DFT results

When BeGaAlO4 (Imma, orthorhombic) is calculated with r²SCAN, the magnetic moment is 0.0 μB/atom.
We ran HSEsol on CsTaN2 (I-42d, tetragonal) and found that its magnetic moment is 0.0 μB/atom.